DLPNO-CCSD(T)/CBS//B3LYP-D4 plus ωB97M-V/SMD solvation gives the reaction HOCl + Ge(OH)(GeH₃)₃ → HCl + Ge(OH)(GeH₃)₂(OGeH₃) in aqueous solution (pure water as a continuum only, non-dissociated solutes at 1 mol/L) (remark: checked against only a few measurements) a ΔG at 25 °C of -278.3 kJ/mol. ωB97M-V/SMD//B3LYP-D4 predicts that the aqueous reaction HCl + Cd(OH)(TeH)(H2O)2 → CdCl(OH)(H2O)2 + TeH2 (undissociated molecules at 1 mol/L in pure water, no explicit solvent) (remark: checked against only a few measurements) has a ΔG at 25 °C of -15.3 kJ/mol and a reaction electronic energy of -10.6 kJ/mol. PBE0-D3(BJ)/SMD//B3LYP-D4 predicts that the reaction NH₂OH + GeH₄ → GeH₃(ONH₂) + H₂ in aqueous solution (pure water as a continuum only, non-dissociated solutes at 1 mol/L) (remark: checked against only a few measurements) has a ΔG at 25 °C of 15.7 kJ/mol. LC-ωPBE-D3(BJ)/SMD//B3LYP-D4 gives the aqueous reaction HF + SiH2(NH2)(SiH3) → SiH2F(NH2) + SiH4 (undissociated molecules at 1 mol/L in pure water, no explicit solvent) (remark: checked against only a few measurements; the continuum hydrates HF too weakly) a ΔG at 25 °C of -141.3 kJ/mol. ωB97M-V/C-PCM//B3LYP-D4 predicts that the aqueous reaction [BF3(OSiH3)]⁻ + H2O → [BF3(OH)]⁻ + SiH3(OH) (undissociated molecules at 1 mol/L in pure water, no explicit solvent) (remark: checked against only a few measurements) has a ΔG at 25 °C of 5.2 kJ/mol. ωB97M-V/C-PCM//B3LYP-D4 predicts that the reaction H₂O + SiH₂(OH)(SiH₃) → SiH(OH)₂(SiH₃) + H₂ in aqueous solution (pure water as a continuum only, non-dissociated solutes at 1 mol/L) (remark: checked against only a few measurements) has a ΔG at 25 °C of -85.9 kJ/mol. r2SCAN-D4/SMD//B3LYP-D4 predicts that the reaction HOCl + GeH(GeH₃)₃ → HCl + Ge(OH)(GeH₃)₃ in aqueous solution (pure water as a continuum only, non-dissociated solutes at 1 mol/L) (remark: checked against only a few measurements) has a ΔG at 25 °C of -263.9 kJ/mol. ωB97M-V/C-PCM//B3LYP-D4 predicts that the aqueous reaction CH3C(O)OOH + SiF3(Si(GeH3)3) → CH3COOH + SiF3(OSi(GeH3)3) (undissociated molecules at 1 mol/L in pure water, no explicit solvent) (remark: checked against only a few measurements) has a ΔG at 25 °C of -505.5 kJ/mol.